PBEsol+SOC predicts that UWB4 (Cmmm) (remark: doubtful) has a density of states within about 0.4 eV of the Fermi energy of 0.795 states/eV per atom, a largest on-site spin moment of 0.278 Bohr magnetons and a highest atom-resolved orbital moment mL in absolute value of 0.376 Bohr magnetons.

rVV10 predicts that Sb substituting for Ge in Mn2Ni3Ge (R-3m) (1 in 4) has a density of states within about 0.4 eV of the Fermi energy of 0.713 states/eV per atom, a spin polarisation near the Fermi level of -27.64 %, a total magnetic moment per cell of 33.38 Bohr magnetons and a largest on-site spin moment of 3.548 Bohr magnetons.

r²SCAN+SOC predicts that a Sn_Bi center in Pt9In2Bi (P4/mmm) (1 out of 4) has a density of states within about 0.4 eV of the Fermi energy of 0.465 states/eV per atom.

hybrid DFT (HSE06) predicts that a N_C center (site 1 of 3) in Zr6C5O (C2/m) (1 out of 20) has a density of states within about 0.4 eV of the Fermi energy of 0.183 states/eV per atom.

r²SCAN+SOC gives a Hg_Al center (next to 9 Al and 3 Pt) in PtCu3Al3 (R3m) (1 out of 12) a density of states within about 0.4 eV of the Fermi energy of 0.334 states/eV per atom.

hybrid DFT (HSE06) gives a La_Sr center (site 1 of 2) in Sr2CuO2ClBr (I4mm) (1 out of 10) a density of states within about 0.4 eV of the Fermi energy of 0.079 states/eV per atom.

DFT (r2SCAN) gives a neutral Pu vacancy in PuRh2 (Fd-3m) (24-atom cell) a density of states within about 0.4 eV of the Fermi energy of 1.520 states/eV per atom, a spin polarisation near the Fermi level of 71.23 %, a total magnetic moment per cell of 31.46 Bohr magnetons and a largest on-site spin moment of 5.033 Bohr magnetons.

BLYP predicts that a neutral Al-on-In antisite (site 2 of 4) in In2Al2N3As (Pm) (32-atom cell) has a density of states within about 0.4 eV of the Fermi energy of 0.121 states/eV per atom.

hybrid DFT (HSE06) gives CaZnPtGe2 (I-4m2) a density of states within about 0.4 eV of the Fermi energy of 0.271 states/eV per atom.

SOGGA11 gives a Sb_Zr center (site 1 of 4) in Zr5Te6 (P-3m1) (1 out of 15) a density of states within about 0.4 eV of the Fermi energy of 0.672 states/eV per atom.

hybrid DFT (HSE06) predicts that a neutral B interstitial in Sr2Mg3GaSn4 (P-4m2) (30-atom cell) has a density of states within about 0.4 eV of the Fermi energy of 0.234 states/eV per atom.

r²SCAN-L gives a Pb_Nb center in NbPdSi (Pnma) (x_Pb = 25%) a density of states within about 0.4 eV of the Fermi energy of 0.545 states/eV per atom.

DFT (PBEsol) gives a N_O center in Hf3ZrO (Pm-3m) (x_N = 12.5%) a density of states within about 0.4 eV of the Fermi energy of 0.746 states/eV per atom.

HSE06+D3(BJ) predicts that a Br_S center (site 3 of 4) in TaReS4 (P-1) (1 out of 24) has a density of states within about 0.4 eV of the Fermi energy of 0.121 states/eV per atom.

hybrid DFT (HSE06) predicts that a V_Sr⁰ center (next to 5 Ga and 3 Ir) in Sr2IrGa2 (C2/m) (supercell size: 30 atoms) has a density of states within about 0.4 eV of the Fermi energy of 0.537 states/eV per atom.

DFT (PBEsol) gives YNi3Si2 (P63/mmc) a density of states within about 0.4 eV of the Fermi energy of 0.583 states/eV per atom.

r²SCAN+rVV10 gives an Al_Pt center in Ti3Rh2Pt2 (C2/m) (1 out of 8) a density of states within about 0.4 eV of the Fermi energy of 0.777 states/eV per atom.

DFT (r2SCAN) predicts that an As_Si center (site 3 of 5) in ordered W0.6Mo0.4Si2 (I4/mmm) (x_As = 5%) has a density of states within about 0.4 eV of the Fermi energy of 0.144 states/eV per atom.

DFT (r2SCAN) predicts that a V_Ru⁰ center (4-fold site) in Lu4Ru7Ge6 (Im-3m) (supercell size: 34 atoms) has a density of states within about 0.4 eV of the Fermi energy of 0.713 states/eV per atom.

HSE12s gives a V_In⁰ center in MgIn2Ga9 (P4/mmm) (supercell size: 24 atoms) a density of states within about 0.4 eV of the Fermi energy of 0.349 states/eV per atom.

DFT (r2SCAN) gives As substituting for Se (site 4 of 5) in HfPt3Se5Te3 (P3m1) (1 in 15) a density of states within about 0.4 eV of the Fermi energy of 0.250 states/eV per atom.

DFT (r2SCAN) predicts that NbTa8 (I4/mmm) has a density of states within about 0.4 eV of the Fermi energy of 1.295 states/eV per atom.

BEEF-vdW predicts that discandium carbide (Sc2C) (R-3m) has a density of states within about 0.4 eV of the Fermi energy of 0.748 states/eV per atom.

WC gives Sc2PN (P4/mmm) a density of states within about 0.4 eV of the Fermi energy of 0.100 states/eV per atom.

r²SCAN+D3(BJ) predicts that a S_O center (next to 2 Al and 1 Pt) in PtAlO4 (I41md) (1 out of 16) has a density of states within about 0.4 eV of the Fermi energy of 0.414 states/eV per atom.

AM05 predicts that Ag7Al (Fm-3m) (remark: doubtful) has a density of states within about 0.4 eV of the Fermi energy of 0.248 states/eV per atom.

HISS predicts that Mg5RhAg (P4/mmm) has a density of states within about 0.4 eV of the Fermi energy of 0.328 states/eV per atom.

DFT (r2SCAN) gives BaSrRu2O6 (P63/mmc) a density of states within about 0.4 eV of the Fermi energy of 0.580 states/eV per atom.

hybrid DFT (HSE06) predicts that an Ag_Hf center in rock-salt hafnium carbide (Fm-3m) (1 out of 16) has a density of states within about 0.4 eV of the Fermi energy of 0.143 states/eV per atom.

BEEF-vdW gives a Zn_Ni center in Zr3Ni (Cmcm) (1 out of 6) a density of states within about 0.4 eV of the Fermi energy of 1.144 states/eV per atom.

DFT (PBEsol) gives a neutral Sb vacancy in Au4GaSnSb2 (I4/mmm) (32-atom cell) a density of states within about 0.4 eV of the Fermi energy of 0.442 states/eV per atom.

mBEEF predicts that Co substituting for Ni (9-fold site) in MgScNi (P31m) (1 in 9) has a density of states within about 0.4 eV of the Fermi energy of 0.787 states/eV per atom.